First-principles data

Task: estimate the r²SCAN result for orthorhombic Fr2Cs2CuBr3 (Cmmm).
Answer: shear modulus (Hill average) 4.78 GPa, Young's modulus (Hill average) 12.44 GPa, energy of mixing from Fr4CuBr3 and Cs4CuBr3 in the Cmmm structure 0.058 meV/atom, Poisson's ratio (Hill average) 0.301, longitudinal speed of sound in a polycrystal 2.008 km/s and transverse speed of sound in a polycrystal 1.072 km/s

Q: What does r²SCAN+rVV10 give for monoclinic MgSc5N6 (C2/m)?
A: The formation energy is -1.95 eV per atom.

Q: What does r²SCAN give for monoclinic Y2VIrRh2 (C2/m)?
A: The volume is 17.7 Å³ per atom.

Q: What does HISS give for rhombohedral YZr3Al8 (R3m)?
A: The density of states within about 0.4 eV of the Fermi level is 0.285 states/eV per atom.

Task: estimate the TM result for cubic CaWF6 (Fm-3m) (remark: doubtful: it includes the strain energy of another functional's geometry).
Answer: formation energy -2.82 eV per atom

Task: estimate the PBEsol result for the W_Ta defect (site 1 of 3) in tetragonal TiTaC2 (P4mm) (1 out of 12).
Answer: substitution energy 1.44 eV

Task: estimate the GW (G0W0 from PBE) result for monoclinic ordered SrMg1.5Cd0.5SbBi (Cm).
Answer: theoretical band gap 1.12 eV

Q: What does r²SCAN+rVV10 give for the neutral V_Ca defect in rhombohedral Ca3Y3AgS8 (R-3m) (30-atom simulation cell)?
A: The theoretical gap between filled and empty levels is 0.117 eV.